Calculated properties

Q: What does RPBE give for S diffusion along the Σ7 (21-30)[0001] symmetric tilt grain boundary in hcp Ru (remark: the same calculation in r2SCAN missed its lab check; may depend on the cell's width)?
A: The activation enthalpy of diffusion in the [4-510] direction, including any defect formation enthalpy is 3.10 eV, the minimum activation energy over directions, referenced to bulk diffusion is -1.64 eV and the activation energy in the easiest direction minus the bulk value, plus the segregation energy is -3.88 eV.

Task: estimate the GGA-PBEsol result for grain boundary diffusion of F along the Σ3(111)[1-10] symmetric tilt boundary of fcc Cu (remark: the same calculation in r2SCAN missed its lab check).
Answer: activation enthalpy of diffusion in the [1-10] direction, including any defect formation enthalpy 1.18 eV, activation enthalpy of diffusion in the [11-2] direction, including any defect formation enthalpy 1.18 eV, minimum activation energy over directions, referenced to bulk diffusion -0.03 eV and activation energy in the easiest direction minus the bulk value, plus the segregation energy -0.03 eV

Task: estimate the r²SCAN result for C diffusion along the Σ11 (332)[1-10] symmetric tilt grain boundary in bcc Mo (remark: this method missed its lab check).
Answer: activation enthalpy of diffusion in the [1-10] direction, including any defect formation enthalpy 2.16 eV, activation enthalpy of diffusion in the [11-3] direction, including any defect formation enthalpy 1.19 eV, minimum activation energy over directions, referenced to bulk diffusion -0.13 eV and activation energy in the easiest direction minus the bulk value, plus the segregation energy -2.27 eV

Q: What does RPBE give for grain boundary diffusion of Co along the Σ5 (310)[001] symmetric tilt grain boundary in fcc Rh (remark: the same calculation in r2SCAN missed its lab check; may depend on the cell's width)?
A: The activation enthalpy of diffusion in the [001] direction, including any defect formation enthalpy is 1.82 eV, the activation enthalpy of diffusion in the [1-30] direction, including any defect formation enthalpy is 1.42 eV, the minimum activation energy over directions, referenced to bulk diffusion is -1.79 eV and the activation energy in the easiest direction minus the bulk value, plus the segregation energy is -1.92 eV.

Task: estimate the GGA-PBEsol result for Th diffusion along the Σ11 (113)[1-10] symmetric tilt grain boundary in fcc Ir (remark: the same calculation in r2SCAN missed its lab check).
Answer: activation enthalpy of diffusion in the [1-10] direction, including any defect formation enthalpy 4.34 eV, activation enthalpy of diffusion in the [33-2] direction, including any defect formation enthalpy 4.86 eV, minimum activation energy over directions, referenced to bulk diffusion 0.96 eV and activation energy in the easiest direction minus the bulk value, plus the segregation energy -1.64 eV